Computed values

| formula | symmetry | method | result |
|---|---|---|---|
| HgGaAlSe4 | I-4 | r2SCAN+rVV10 | in-plane (ab) electron effective mass 0.16 mₑ; effective mass of electrons along the crystallographic c axis 0.27 mₑ |
| orthorhombic Pb₈O₃(B₂O₅)(BO₃)₂ | Aea2 | r²SCAN | effective mass of electrons along the crystallographic c axis 0.71 mₑ; electron effective mass along the a axis 0.84 mₑ; electron effective mass along [010] 1.6 mₑ |
| orthorhombic AgPdPtO₄ | Imma | r²SCAN | effective mass of electrons along the crystallographic c axis 0.72 mₑ; electron effective mass along the a axis 0.76 mₑ; electron effective mass along [010] 1.2 mₑ |
| orthorhombic Al₂MoO₄(SeO₃)₂ | Pnma | r²SCAN | electron effective mass along [010] 9.6 mₑ; electron effective mass along the a axis 11 mₑ; effective mass of electrons along the crystallographic c axis 13 mₑ |
| monoclinic K₂HgReCl₈ | P2/m | r2SCAN+rVV10 | electron effective mass along [010] 1.4 mₑ; me* along [101] 2.6 mₑ |
| triclinic C₂₆H₃₂N₆NiO₈ | P-1 | r2SCAN+rVV10 | me* at 2° from a 14 mₑ |
| triclinic C₁₇H₂₁NO | P-1 | r2SCAN+rVV10 | me* at 2° from a 1.3 mₑ; electron effective mass me* (6° off the b-axis) 3.6 mₑ |
| Lu4N2S3 | C2/m | r²SCAN | electron effective mass along [010] 0.40 mₑ; me* at 4° from a 2.2 mₑ; electron effective mass me* at 4° from the (001) normal 7.6 mₑ |